| Formula | Method | Remark | Result |
|---|---|---|---|
| Sr₀.₅Pb₀.₅Zr₀.₇₅Hf₀.₂₅O₃/lanthanum scandate heterojunction grown on LaScO₃(001) | a dielectric-dependent hybrid+SOC | this method failed a lab check: barrier for electrons | band offset CBM(second layer) − CBM(first layer) 1.141 eV |
| VPt₂/germanium(111) metal-semiconductor junction | r²SCAN with HSE06 band edges | this method failed its lab check | barrier height ΦBn 0.63 eV; barrier height ΦBp 0.02 eV |